| crystal | symmetry | theory | remark | highest optical phonon frequency at Γ [1/cm] |
|---|---|---|---|---|
| tetragonal TaTe4 | P4/mcc | PBEsol | without LO-TO splitting | 182 |
| rhombohedral GaIn2Au | R3m | PBEsol | without LO-TO splitting | 137 |